{"compound": "Ag2CuP4O12", "space_group": "C2/c", "method": "r2SCAN+U", "remark": "the magnetic order is undecided", "largest atomic moment [μB]": 0.77, "magnetisation [T]": 0.05, "lead of parallel spins over the best other order [meV per magnetic atom]": 0.0}